compound & space group & method & result \\
\hline
monoclinic cesium hexachlorotitanate(III) & C2/c & r²SCAN+U+rVV10 & shortest Ti–Cl distance 2.40 Å; shortest Cs–Cl distance 3.33 Å \\
Ag2MnAlSe4 & I-4 & r²SCAN+rVV10 & magnetisation μ_0M 0.24 T; spin polarization at the Fermi level 100 % \\
KTlGa2I4 & P2/m & r²SCAN+rVV10 & distance to the convex hull 108 meV per atom; E_coh 2.62 eV atom⁻¹; theoretical density 4.80 g/cm3; energy of formation including the spin-orbit interaction -0.691 eV atom⁻¹ \\
RbNa2H3 & Immm & HSE06 & calculated smallest direct band-gap energy E_g,dir 4.18 eV; calculated band gap including spin-orbit coupling 4.06 eV \\
monoclinic AlI₄In & P2₁/m & r²SCAN+rVV10 shifted to the HSE06 gap & refractive index extrapolated to infinite wavelength 2.14; optical dielectric constant 4.59; index of refraction at 589 nm 2.25; Δn(λ → ∞) 0.056; Δn at 589 nm 0.067; Abbe coefficient 14 \\
monoclinic B₂BiLiO₅ & C2/c & r²SCAN shifted to the HSE06 gap + SOC & refractive index extrapolated to infinite wavelength 1.87; optical dielectric constant 3.48; index of refraction at 589 nm 1.91; Δn(λ → ∞) 0.127; Δn at 589 nm 0.144; Abbe coefficient 28 \\
NaLiTcF6 & P-31c & r2SCAN & average Bader volume of Na 8.3 Å^3; average Bader volume of Li 2.9 Å^3; average Bader volume of Tc 10.5 Å^3; average Bader volume of F 15.3 Å^3 \\
YNiGa3 & Pnma & r2SCAN & Bader partial charge averaged over Y sites 1.58 e; Bader partial charge averaged over Ni sites -0.73 e; Bader partial charge averaged over Ga sites -0.28 e \\